Simulation summary

Au3SrBa (space group Amm2) was studied in SG4 (remark: doubtful: it includes the strain energy of another functional's geometry), where its mixing energy relative to Ba2Au3 and Sr2Au3 in the Cmcm structure equals 5.379 meV atom⁻¹.